Calculated properties

crystal & symmetry & system & theory & remark & result \\
\hline
As2Cl2FeNb & P-6m2, #187 & - & LDA & - & computed E_gap 0.00 eV \\
GeMg2O6Si & R3, #146 & - & r²SCAN & - & D_calc 4.477 g cm⁻³; mean nearest-neighbour distance 1.849 Å; cell parameter a 4.913 Å; lattice parameter c 13.06 Å; mean Si-site bond distance (CN = 6) 1.813 Å \\
AgF4Li & P21/c, #14 & - & GGA-PBEsol & - & cell parameter a 5.379 Å; unit-cell parameter b 7.391 Å; lattice parameter c 9.020 Å; D_calc 3.944 g cm⁻³; mean nearest-neighbour distance 1.913 Å; β angle of the conventional unit cell 116.3 deg \\
R8 Si & R-3 & -1% uniaxial strain along [0001] & GGA-PBE & - & mean ε_trans 0.180 % \\
hcp palladium & - & - & BLYP & - & lowest optical-branch frequency at the BZ center (negative for an imaginary mode) 50.84 cm⁻¹ \\
CuPt-ordered GaAlAs2 & R3m & +2.4% uniaxial strain along [0001] & GFN1-xTB (tight binding) & without LO-TO splitting & highest optical phonon frequency at Γ 317 cm⁻¹ \\
Hf3TeSSe4 & Cm & - & GGA-PBEsol & - & heat of formation -1.28 eV atom⁻¹ \\
nitratine (sodium nitrate) & R-3c, #167 & [0001]–[11-20] shear strain: +0.75% & PET-OMAD-S+D3(BJ) (machine-learned potential) & - & strain energy 0.033 meV per atom; shear stress 0.129 GPa \\